Computed values

GLLB-SC gives AuInGeSe2S2 (C2) (+0.8% uniaxial strain along [100]) a calculated smallest direct gap of 1.720 eV.
PBE0 predicts that As₂S₃ (arsenious sulfide) (P-1) (+2% (001) biaxial strain) has a calculated smallest direct gap of 3.802 eV. Measurements on unstrained As2S3 (phase not stated) find a smallest direct gap of 2.9 eV (single crystal, 10 K, strong direct-transition edge, optical absorption).
HSE06+D3(BJ) predicts that C₁₈H₁₂N₂O₂ (C2) (external pressure of 4 GPa) has a calculated smallest direct gap of 3.544 eV.
HSE06 gives ZnCdTe₂ (P-4m2) a calculated smallest direct gap of 1.748 eV and a median energy of the optical transitions of 5.258 eV.